{"compound": "α-cristobalite SiO₂(101) slab bearing 4.9 single silanols (≡Si-OH) per square nanometer of surface", "system": "band of the bend of OH bonded to Hf and Sn (mixed with the bend of OH bonded to Si; the higher in wavenumber of 2 such; one mode per cell) at the reacting site after the step Sn-O-H* + HfCl4 → Sn-O-HfCl3* + HCl (earlier: SnCl4 binds at O-H and loses Cl as HCl, then H2O replaces the grafted group's Cl with OH, releasing HCl (three times)), 1.6 nm² cell", "method": "rev-vdW-DF2", "remark": "not checked against measurements; the product may have lower forms", "infrared band strength per cell for out-of-plane polarisation [km/mol]": 10}